compound  space group  case  theory  result
tetragonal ordered MgSe$_{0.25}$Te$_{0.75}$  #121  (001)-plane biaxial strain: +1.6%, cell clamped out of plane  r2SCAN  average nearest-neighbour interatomic distance 2.703 angstrom; minimum distance from Mg to its nearest neighbors 2.632 angstrom; d$_{max}$ from Mg to its first coordination shell 2.835 angstrom
monoclinic ordered In$_{0.25}$Ga$_{0.75}$P$_{0.75}$Sb$_{0.25}$  #6  under +2.25% shear between [010] and [100]  HSE06  average nearest-neighbour interatomic distance 2.427 angstrom; minimum distance from Ga to its nearest neighbors 2.355 angstrom; d$_{max}$ from Ga to its first coordination shell 2.590 angstrom
orthorhombic ordered SrAuAs$_{0.75}$P$_{0.25}$  #44  (001)-plane biaxial strain: -1.5%, cell clamped out of plane  HSE06  average nearest-neighbour interatomic distance 2.677 angstrom; minimum distance from As to its nearest neighbors 2.491 angstrom; d$_{max}$ from As to its first coordination shell 2.506 angstrom
tetragonal Au$_2$AgAl  #123  same cell size and shape as Au$_2$AgZn  r2SCAN  average nearest-neighbour interatomic distance 2.740 angstrom; ⟨d⟩ from the Al site to its 12 NNs 2.792 angstrom